First-principles data

hexagonal LaB<sub>2</sub> in P6/mmm, (11-20)-plane biaxial strain: +3%
functional: DFT (PBE)
lowest optical phonon at the zone centre (negative if imaginary): 251.2 cm⁻¹

InGaAs2 in P3m1
functional: DFT (PBEsol)
formation energy: -0.22 eV per atom

orthorhombic Sn<sub>3</sub>MoSe<sub>8</sub> in Pmm2
functional: rev-vdW-DF2
density: 6.163 g/cm³
mean distance to the nearest neighbour: 2.690 Å
lattice constant a: 3.708 Å
lattice constant b: 11.73 Å
lattice constant c: 6.716 Å
mean distance from the Sn site to its 6 nearest neighbours: 2.831 Å

monoclinic Ge<sub>2</sub>SiN<sub>4</sub> in P2<sub>1</sub>/m, +2.4% biaxial strain in (001), no Poisson relaxation
functional: DFT-LDA
mean distance to the nearest neighbour: 1.793 Å
shortest distance from Ge to its first shell of neighbours: 1.842 Å
longest distance from Ge to its first shell of neighbours: 1.871 Å

trigonal ordered W<sub>0.5</sub>Mo<sub>0.5</sub>S<sub>2</sub> in P-3m1
functional: DFT-LDA
remark: doubtful: it includes the strain energy of another functional's geometry
formation energy: -1.06 eV per atom

trigonal Pb<sub>2</sub>GeSe<sub>3</sub> in P-3m1, shear strain of +2.4% between the [0001] and [1-100] directions
functional: DFT-LDA
energy relative to the unstrained cell: 2.598 meV/atom
shear stress: 1.379 GPa

WMo2VSe8 in Pm
functional: r2SCAN+D3(BJ)
volume: 20.3 Å³ per atom

orthorhombic KInHf<sub>2</sub>Se<sub>6</sub> in Amm2, at 4 GPa
functional: LAK
density of states within about 0.2 eV of the Fermi level: 0.128 states/eV per atom

trigonal ordered Sn<sub>0.375</sub>Ge<sub>0.625</sub> in P3m1
functional: DFT (PBEsol)
formation energy: 0.05 eV per atom

BaRu2Bi2 in I4/mmm
functional: revPBE
formation energy: -0.04 eV per atom

monoclinic YAlN<sub>2</sub> in Cm, in the unit cell of InAlN<sub>2</sub>
functional: DFT (PBE)
static dielectric constant: 17.3

tetragonal Tl<sub>2</sub>CdSnTe<sub>4</sub> in I-42m, +1.5% strain applied along the [110] axis
functional: DFT (PBE)
remark: doubtful
electron effective mass: 0.18 electron masses